crystal & space group & system & method & remark & result & measured \\
\hline
cubic Rb₂CaCdF₆ & Fm-3m & neutral vacant cadmium site, 40 atoms per supercell & r²SCAN & - & average outward displacement of the defect's nearest neighbors 0.067 angstrom; maximum host-atom displacement Δr_max 0.276 angstrom & - \\
Fe2CoAl & F-43m & (110) surface, 9.9 Å film & r²SCAN & - & γ_surf 2.22 J/m2 & - \\
Pt3In2 & P63/mmc & - & optPBE-vdW & - & average DOS within approximately ±0.4 eV of the Fermi level 0.233 states/eV per atom & - \\
monoclinic ZrS₃ & P2₁/m & two-dimensional structure, 2-layer & MS-PBEl & - & computed minimum direct energy gap 1.429 eV & bulk ZrS3 (ZrSe3 type, P21/m): smallest direct gap 2.57 eV (single crystal, E perpendicular to b, optical absorption) \\
tetragonal CaIn₂Ir₄Sn₄(001) & I-42m & film thickness 4.8 Å & GGA-PBEsol & - & γ_surf 1.49 J/m2 & - \\
Ta3TiP4 & C2 & - & GGA-PBEsol & - & heat of formation -1.04 eV per atom & - \\
trigonal RbLiHgF₆ & P312 & neutral mercury self-interstitial, 27 atoms per supercell & r²SCAN & - & average DOS within approximately ±0.4 eV of the Fermi level 0.433 states/eV per atom & - \\
cubic ScZrRu₂ & Fm-3m & - & r2SCAN-L & doubtful: it includes the strain energy of another functional's geometry & heat of formation -0.68 eV per atom & - \\
tetragonal Ti₂Nb₂CN₃ & P4/mmm & - & GGA-PBEsol & without LO-TO splitting & top zone-centre optical mode 691 cm-1 & - \\
monoclinic InGa₃Al₂As₆(100) & C2 & film thickness 12.1 Å & HISS+SOC & - & computed band-gap energy 1.77 eV & - \\
RhCo8 & I4/mmm & (100) surface, 7.5 Å film & GGA-PBEsol & - & work function Φ 4.53 eV & - \\
tetragonal Y₃Au₂Zn & P4/mmm & - & PET-OMAD-S (machine-learned potential) & - & heat of formation -0.70 eV per atom & - \\
monoclinic Mg₂Sc₂MnS₆(110) & C2/m & film thickness 10.4 Å & HSE & - & computed band-gap energy 2.51 eV & - \\
monoclinic MgGe₂O₃ & C2/m & - & r²SCAN & - & directionally averaged hole effective mass (harmonic mean) 1.824 m_0; median energy of optical excitations 6.110 eV & - \\
monoclinic ordered NbTe₀.₅Se₀.₅S & Pm & - & PET-MAD-S 1.6 (machine-learned potential) & doubtful: it includes the strain energy of another functional's geometry & alloy formation enthalpy from the R3m parent compounds NbSeS and NbTeS -7.746 meV per atom & - \\
InGeTe3 & P-31m & sheet, 1 layer & SG4 & - & computed band-gap energy 0.96 eV & - \\
tetragonal Ti₄O₅ & I4/m & titanium-site cadmium, sublattice concentration 1/16 & DFT-LDA & - & average DOS within approximately ±0.4 eV of the Fermi level 0.414 states/eV per atom & - \\
rhombohedral CsRbSn₂O₃ & R-3m & oxygen-site nitrogen, sublattice concentration 1/12 & MACE-MPA-0 (machine-learned potential) & - & substitutional energy 4.33 eV & - \\
trigonal Pt₃SeTe₅ & P31m & - & GGA-PBEsol & - & C33 60.14 GPa; C44 36.12 GPa; Poisson's ratio νH in the Hill approximation 0.256; polycrystalline longitudinal sound velocity 3.337 km/s; S-wave velocity of the polycrystalline material 1.911 km/s; Debye temperature from elastic constants 220.2 K & - \\
orthorhombic HfWMo₂Si₈ & Cmmm & neutral vacant silicon site (next to 4 Mo, 5 Si and 1 W), 24-atom host supercell, chemical potentials taken from the elemental phases & r²SCAN & - & E_form 2.90 eV & - \\
orthorhombic Rb₂RhCo₂S₄(110) & Fmmm & film thickness 7.4 Å & r²SCAN & - & total magnetic moment per atom 0.47 μ_B/atom & - \\
monoclinic ordered In₀.₆Al₀.₄P₀.₆Sb₀.₄ & Cm & - & GGA-PBEsol & doubtful & directionally averaged hole effective mass (harmonic mean) 0.131 m_0 & - \\
tetragonal Co₂NiGa₃ & P4/mmm & - & PBEsol+DMFT & - & largest screened d-shell local moment in the paramagnetic phase 0.181 Bohr magnetons; maximum instantaneous local moment of a d shell 1.373 Bohr magnetons; quasiparticle mass enhancement 1.387 & - \\
orthorhombic ScPdGa(001) & Pnma & film thickness 11.2 Å & r2SCAN+SOC & - & average DOS within approximately ±0.2 eV of the Fermi level 0.738 states/eV per atom & - \\
MgLa₂IrO₆ & - & (010)-oriented slab, approx. thickness 8 Å, Se instead of the outermost O & HSE & - & average DOS within approximately ±0.2 eV of the Fermi level 0.099 states/eV per atom; spin polarization around the Fermi energy 100 %; maximum atom-resolved spin moment 0.223 Bohr magnetons & - \\
monoclinic PtPdSi & Pm & - & r²SCAN & - & cell parameter a 6.339 angstrom; unit cell dimension b 3.580 angstrom; unit-cell parameter c 6.428 angstrom & - \\
tetragonal LaAu₂Ge₂ & I4/mmm & gold-site palladium, sublattice concentration 1/10 & GGA-PBEsol & - & average DOS within approximately ±0.4 eV of the Fermi level 0.306 states/eV per atom & - \\
Cs4ZnAs2 & R-3m & (11-20) surface, 12.3 Å film & r²SCAN & - & E_vac − E_CBM 1.47 eV & - \\
Ru3CuAl6 & Amm2 & - & HSE & - & computed band-gap energy 0.00 eV & - \\
orthorhombic ordered CaAl₀.₅Ga₃.₅ & C222 & - & r²SCAN & - & computed band-gap energy 0.00 eV & - \\
rhombohedral Mn₃Fe₄ & R3m & iron-site ruthenium (site 1 of 4), x_Ru = 6.25% & r²SCAN & not the ground state & spin polarization around the Fermi energy -57.44 %; net spin magnetization integrated over the cell 89.1 Bohr magnetons; maximum atom-resolved spin moment 3.761 Bohr magnetons & - \\
SrCuPtGe2 & I-4m2 & Bi substituting for Ge, 1 in 10 & optB88-vdW & - & average DOS within approximately ±0.4 eV of the Fermi level 0.413 states/eV per atom & - \\